We ran r²SCAN+rVV10 with independent particles and HSE06's gap, at long wavelengths on tetragonal EuSO4 (I4_1/a) (gap: HSE06, wavelength: 589, thickness: 500) and found that its n(0) (IPA) is 1.75 and its independent-particle birefringence Δn in the long-wavelength limit is 0.009. When EuSO4 (BaSO4 type, Pnma) is measured, the refractive index is 1.666 (single crystal, at 589 nm, least principal value).

We ran r²SCAN+rVV10 with independent particles and HSE06's gap, at long wavelengths on orthorhombic CdCs2I4 (C222_1) (gap: HSE06, wavelength: 589, thickness: 500) and found that its n(0) (IPA) is 1.86 and its independent-particle birefringence Δn in the long-wavelength limit is 0.015.

We ran r²SCAN with independent particles and HSE06's gap, at long wavelengths on Cs2LiBiF6 (Fm-3m) (gap: HSE06, wavelength: 589, thickness: 500) and found that its n(0) (IPA) is 1.64 and its independent-particle birefringence Δn in the long-wavelength limit is 0.000.

When tetragonal Fe3O4 (I4_1/amd) (gap: HSE06, wavelength: 589, thickness: 500) is calculated with r²SCAN+U with independent particles and HSE06's gap, at long wavelengths, the n(0) (IPA) is 2.26 and the independent-particle birefringence Δn in the long-wavelength limit is 0.006. Measurements on Fe3O4 (Fd-3m) find a refractive index of 2.42 (at 589 nm, 298 K).

We ran r²SCAN+rVV10 with independent particles and HSE06's gap, at long wavelengths on rhombohedral SnY2Tl2S5 (R3m) (gap: HSE06, wavelength: 589, thickness: 500) and found that its n(0) (IPA) is 2.84 and its independent-particle birefringence Δn in the long-wavelength limit is 0.067.

We ran r²SCAN+rVV10 with independent particles and HSE06's gap, at long wavelengths on monoclinic CuLa2RbS6 (C2/m) (gap: HSE06, wavelength: 589, thickness: 500) and found that its n(0) (IPA) is 2.40 and its independent-particle birefringence Δn in the long-wavelength limit is 0.401.

We ran r²SCAN with independent particles and HSE06's gap, at long wavelengths on triclinic SnP2Se2S4 (P1) (gap: HSE06, wavelength: 589, thickness: 500) and found that its n(0) (IPA) is 2.75 and its independent-particle birefringence Δn in the long-wavelength limit is 0.296.

When cubic RuCrBa2O6 (Fm-3m) (gap: own, wavelength: 589, thickness: 500) is calculated with r²SCAN+U with independent particles and r²SCAN+U's gap, at long wavelengths, the n(0) (IPA) is 2.89 and the independent-particle birefringence Δn in the long-wavelength limit is 0.000.